First-principles data

When a Ga atom (bonded to 4 O at 1.81 to 1.85 Å) (the higher in coupling of 2 such) in low-density amorphous InGaZnO4 (5.24 g/cm³) (melt-quench model no. 8, without defects) is calculated with r²SCAN (remark: such values missed their lab check; a learned potential made the glass), the quadrupole coupling C_Q of ⁷¹Ga is 12.9 MHz and the field-gradient asymmetry η is 0.86.